First-principles data

ScPt2Si2 (space group P4/nmm) by r²SCAN => net spin moment 0.0 μ_B/atom
Heusler Co$_{2}$TaGa, double counting: fixed, kelvin: 600 by PBEsol+DMFT at 600 K with a fixed double counting, paramagnetic => charge gap of the paramagnetic DMFT solution 0.0 eV, DMFT mass enhancement 1.9, DMFT-calculated electronic heat capacity coefficient per f.u. 21.8 mJ/(mol K²), largest long-lived local moment along one axis in paramagnetic DMFT 0.5 Bohr magnetons, largest single-axis instantaneous local moment from dynamical mean-field theory 1.46 Bohr magnetons
ZnMnO$_{3}$ (space group R-3) by r²SCAN => calculated VBM–CBM gap 2.1 eV
LiBaInSb$_{2}$ (space group I-4m2) by HSE06 => calculated VBM–CBM gap 0.5 eV